Formula & Space group & System & Functional & Remark & Result & measured \\
\hline
C4Si & R-3m & - & GFN1-xTB (tight binding) & - & elastic constant C$_{44}$ 214.3 GPa; Poisson's ratio (Voigt–Reuss–Hill average) 0.207; empirically predicted hardness H$_{V}$ 36.82 GPa; polycrystalline longitudinal elastic wave velocity v$_{l}$ 14.16 km/s; polycrystalline shear wave velocity 8.606 km/s; Debye temperature from elastic constants 1435 K & - \\
yttrium thallium zinc phosphide (Y$_{3}$TlZnP$_{4}$) & P$\bar{4}$3m, No. 215 & - & r²SCAN & - & elastic constant C$_{44}$ 6.00 GPa & - \\
SnGe & R-3m & - & MACE-MPA-0 (machine-learned potential) & - & elastic constant C$_{44}$ 15.42 GPa & - \\
cubic perovskite RbPbI$_{3}$ & - & - & GGA-PBE & - & elastic constant C$_{44}$ 3.55 GPa; Poisson's ratio (Voigt–Reuss–Hill average) 0.309; polycrystalline longitudinal elastic wave velocity v$_{l}$ 2.375 km/s; polycrystalline shear wave velocity 1.249 km/s; Debye temperature from elastic constants 111.2 K & - \\
TiWCN & R3m, No. 160 & - & PET-MAD-S 1.6 (machine-learned potential) & - & elastic constant C$_{44}$ 170.8 GPa; Poisson's ratio (Voigt–Reuss–Hill average) 0.277; polycrystalline longitudinal elastic wave velocity v$_{l}$ 6.480 km/s; polycrystalline shear wave velocity 3.597 km/s; Debye temperature from elastic constants 552.1 K & - \\
rubidium lanthanum gold oxide (RbLaAu$_{4}$O$_{8}$) & I$\bar{4}$, No. 82 & - & MACE-MPA-0 (machine-learned potential) & - & elastic constant C$_{44}$ 36.56 GPa; Poisson's ratio (Voigt–Reuss–Hill average) 0.333; polycrystalline longitudinal elastic wave velocity v$_{l}$ 3.852 km/s; polycrystalline shear wave velocity 1.929 km/s; Debye temperature from elastic constants 260.4 K & - \\
calcium antimonide (Ca$_{2}$Sb) & I4/mmm, No. 139 & using the Ca$_{2}$Bi cell parameters & GGA-PBE & doubtful & elastic constant C$_{44}$ 22.21 GPa; Poisson's ratio (Voigt–Reuss–Hill average) 0.180; polycrystalline longitudinal elastic wave velocity v$_{l}$ 4.210 km/s; polycrystalline shear wave velocity 2.630 km/s; Debye temperature from elastic constants 267.2 K & - \\
GaNO4 & I-4 & on the lattice of AlNO4 & SevenNet-l3i5+D3(BJ) (machine-learned potential) & - & elastic constant C$_{44}$ 26.15 GPa & - \\
4H-Si & - & - & PET-OMAD-S (machine-learned potential) & - & elastic constant C$_{44}$ 43.00 GPa; Poisson's ratio (Voigt–Reuss–Hill average) 0.261; empirically predicted hardness H$_{V}$ 7.496 GPa; polycrystalline longitudinal elastic wave velocity v$_{l}$ 8.121 km/s; polycrystalline shear wave velocity 4.619 km/s; Debye temperature from elastic constants 562.8 K & Si (Fd-3m): microindentation hardness 1150 kgf/mm², longitudinal speed of sound 8.4 km/s (298 K), transverse speed of sound 5.35 km/s (298 K, isotropic average from elastic moduli); Si (amorphous): Poisson's ratio 0.22 (298 K); Si (diamond type, Fd-3m): Debye temperature 625 K \\
ordered HgSe$_{0.5}$Te$_{0.5}$ & R3m, No. 160 & - & rev-vdW-DF2 & - & elastic constant C$_{44}$ 8.97 GPa; Poisson's ratio (Voigt–Reuss–Hill average) 0.376; polycrystalline longitudinal elastic wave velocity v$_{l}$ 2.672 km/s; polycrystalline shear wave velocity 1.191 km/s; Debye temperature from elastic constants 123.8 K & - \\
LaMn4Zn8 & I4/mmm & - & PET-OMat-S (machine-learned potential) & - & elastic constant C$_{44}$ 41.82 GPa; Poisson's ratio (Voigt–Reuss–Hill average) -0.032; polycrystalline longitudinal elastic wave velocity v$_{l}$ 3.318 km/s; polycrystalline shear wave velocity 2.383 km/s; Debye temperature from elastic constants 311.1 K & - \\
Y2GaAlO6 & R3 & - & MACE-MPA-0 (machine-learned potential) & - & elastic constant C$_{44}$ 65.31 GPa; Poisson's ratio (Voigt–Reuss–Hill average) 0.332; polycrystalline longitudinal elastic wave velocity v$_{l}$ 6.932 km/s; polycrystalline shear wave velocity 3.480 km/s; Debye temperature from elastic constants 508.2 K & - \\
indium gallium sulfide (InGaS$_{3}$) & R32, No. 155 & - & MACE-MPA-0 (machine-learned potential) & - & elastic constant C$_{44}$ 14.41 GPa; Poisson's ratio (Voigt–Reuss–Hill average) 0.378; polycrystalline longitudinal elastic wave velocity v$_{l}$ 4.900 km/s; polycrystalline shear wave velocity 2.170 km/s; Debye temperature from elastic constants 265.6 K & - \\
MnNiCo$_{6}$ intermetallic & P4/mmm, No. 123 & - & MACE-MPA-0 (machine-learned potential) & - & elastic constant C$_{44}$ 126.5 GPa; Poisson's ratio (Voigt–Reuss–Hill average) 0.267; polycrystalline longitudinal elastic wave velocity v$_{l}$ 5.719 km/s; polycrystalline shear wave velocity 3.226 km/s; Debye temperature from elastic constants 478.8 K & - \\
BaCaBi & I4/mmm & - & GGA-PBE & - & elastic constant C$_{44}$ 17.01 GPa; Poisson's ratio (Voigt–Reuss–Hill average) 0.210; polycrystalline longitudinal elastic wave velocity v$_{l}$ 2.891 km/s; polycrystalline shear wave velocity 1.752 km/s; Debye temperature from elastic constants 169.5 K & - \\
vanadium niobium molybdenum carbide (V$_{2}$NbMo$_{2}$C$_{5}$) & I4/mmm, No. 139 & - & PET-MAD-S 1.6 (machine-learned potential) & - & elastic constant C$_{44}$ 100.7 GPa & - \\
B2 AgLi & - & - & GGA-PBEsol & - & elastic constant C$_{44}$ 35.93 GPa & - \\
TaSiC$_{2}$ & P3m1, No. 156 & - & PET-OMAD-S (machine-learned potential) & - & elastic constant C$_{44}$ 46.48 GPa & - \\
calcite-type ScBO$_{3}$ & - & - & PET-OMat-S (machine-learned potential) & - & elastic constant C$_{44}$ 68.64 GPa; Poisson's ratio (Voigt–Reuss–Hill average) 0.288; polycrystalline longitudinal elastic wave velocity v$_{l}$ 8.830 km/s; polycrystalline shear wave velocity 4.819 km/s; Debye temperature from elastic constants 735.9 K & - \\
LaInSeTe & R3m, No. 160 & - & MACE-MPA-0 (machine-learned potential) & - & elastic constant C$_{44}$ 19.06 GPa; Poisson's ratio (Voigt–Reuss–Hill average) 0.257; polycrystalline longitudinal elastic wave velocity v$_{l}$ 3.214 km/s; polycrystalline shear wave velocity 1.838 km/s; Debye temperature from elastic constants 185.4 K & - \\
hafnium molybdenum nitride (HfMoN$_{2}$) & P$\bar{3}$m1, No. 164 & - & PET-OMat-S (machine-learned potential) & - & elastic constant C$_{44}$ 191.3 GPa; Poisson's ratio (Voigt–Reuss–Hill average) 0.262; polycrystalline longitudinal elastic wave velocity v$_{l}$ 6.497 km/s; polycrystalline shear wave velocity 3.690 km/s; Debye temperature from elastic constants 548.5 K & - \\
ZrGeO$_{4}$ & R$\bar{3}$m, No. 166 & - & rigid-ion Morse (force field) & - & elastic constant C$_{44}$ 13.05 GPa; Poisson's ratio (Voigt–Reuss–Hill average) 0.424; polycrystalline longitudinal elastic wave velocity v$_{l}$ 7.203 km/s; polycrystalline shear wave velocity 2.616 km/s; Debye temperature from elastic constants 296.3 K & - \\
vanadium oxide (VO$_{2}$) & P4$_{2}$/mnm, No. 136 & using the SnO$_{2}$ cell parameters & DFT-LDA & - & elastic constant C$_{44}$ 39.23 GPa; maximum local spin moment 1.113 μ_B & - \\
YMnAl & P4/nmm & - & PET-OMat-S (machine-learned potential) & - & elastic constant C$_{44}$ 20.33 GPa; Poisson's ratio (Voigt–Reuss–Hill average) 0.294; polycrystalline longitudinal elastic wave velocity v$_{l}$ 4.709 km/s; polycrystalline shear wave velocity 2.544 km/s; Debye temperature from elastic constants 309.1 K & - \\
scandium zinc oxide (Sc$_{2}$ZnO$_{4}$) & R3m, No. 160 & - & MACE-MPA-0 (machine-learned potential) & - & elastic constant C$_{44}$ 54.71 GPa; Poisson's ratio (Voigt–Reuss–Hill average) 0.332; polycrystalline longitudinal elastic wave velocity v$_{l}$ 7.311 km/s; polycrystalline shear wave velocity 3.666 km/s; Debye temperature from elastic constants 526.1 K & - \\
PbPtCl6 & R-3m & - & SevenNet-l3i5 (machine-learned potential) & doubtful: it relaxed to a cell whose proportions differ from the given one's by over 8% & elastic constant C$_{44}$ 5.72 GPa; Poisson's ratio (Voigt–Reuss–Hill average) 0.328; polycrystalline longitudinal elastic wave velocity v$_{l}$ 2.402 km/s; polycrystalline shear wave velocity 1.216 km/s; Debye temperature from elastic constants 128.1 K & - \\
La2FeSiO6 & P4/mmm & - & MACE-MPA-0 (machine-learned potential) & - & elastic constant C$_{44}$ 43.47 GPa; Poisson's ratio (Voigt–Reuss–Hill average) 0.338; polycrystalline longitudinal elastic wave velocity v$_{l}$ 6.230 km/s; polycrystalline shear wave velocity 3.083 km/s; Debye temperature from elastic constants 455.4 K & - \\
Sn2GeC & P3m1 & - & SevenNet-l3i5 (machine-learned potential) & - & elastic constant C$_{44}$ 17.83 GPa; Poisson's ratio (Voigt–Reuss–Hill average) 0.366; empirically predicted hardness H$_{V}$ 3.131 GPa; polycrystalline longitudinal elastic wave velocity v$_{l}$ 4.096 km/s; polycrystalline shear wave velocity 1.881 km/s; Debye temperature from elastic constants 222.5 K & - \\
ordered In$_{0.4}$Ga$_{0.2}$Al$_{0.4}$P & R3m, No. 160 & - & GFN1-xTB (tight binding) & - & elastic constant C$_{44}$ 27.39 GPa; Poisson's ratio (Voigt–Reuss–Hill average) 0.303; empirically predicted hardness H$_{V}$ 4.770 GPa; polycrystalline longitudinal elastic wave velocity v$_{l}$ 5.556 km/s; polycrystalline shear wave velocity 2.956 km/s; Debye temperature from elastic constants 344.1 K & - \\
barium strontium iridium oxide (BaSrIrO$_{4}$) & I4mm, No. 107 & - & SevenNet-0 (machine-learned potential) & - & elastic constant C$_{44}$ 35.16 GPa; Poisson's ratio (Voigt–Reuss–Hill average) 0.348; polycrystalline longitudinal elastic wave velocity v$_{l}$ 4.566 km/s; polycrystalline shear wave velocity 2.204 km/s; Debye temperature from elastic constants 298.3 K & - \\
ZrSi$_{2}$C$_{3}$ & P3m1, No. 156 & - & SevenNet-0 (machine-learned potential) & - & elastic constant C$_{44}$ 24.42 GPa; Poisson's ratio (Voigt–Reuss–Hill average) 0.367; polycrystalline longitudinal elastic wave velocity v$_{l}$ 8.070 km/s; polycrystalline shear wave velocity 3.700 km/s; Debye temperature from elastic constants 537.3 K & - \\
ordered Sn$_{0.5}$Si$_{0.5}$Sb & R3m, No. 160 & - & DFT-LDA & - & elastic constant C$_{44}$ -4.76 GPa & - \\